DFT results

ZrMoW in Imma by LAK (remark: doubtful: it includes the strain energy of another functional's geometry) -> ΔH_f -0.11 eV/atom
Ba3Au2Zn2P4 in P-3m1, -1% (0001) biaxial strain by HSE06 -> computed band gap 0.00 eV
C12H8AgN5S3 in C2 by r2SCAN -> electronic DOS in a window of about ±0.4 eV centered on the Fermi energy 0.080 states/eV per atom
In3GaAl2As5P in Cm by HSE06 -> strong-absorption onset (α = 10 μm⁻¹) 2.530 eV, optical reflectivity at a wavelength of 589 nm 31.24 %, n(589 nm) 3.519, imaginary refractive index (589 nm) 0.225, n(193 nm) 1.701, imaginary refractive index (193 nm) 2.824
Fe3Sn in Pm-3n by PET-OMat-S (machine-learned potential) -> ΔH_f 0.09 eV/atom
Ga8Si3GeO4 in C2 by PBEsol -> V/N 16.6 Å3/atom
TmCd3 in Pm-3m by PBEsol -> ΔH_f -0.23 eV/atom
AgIn4 in I4_1/a by PBEsol -> ΔH_f 0.00 eV/atom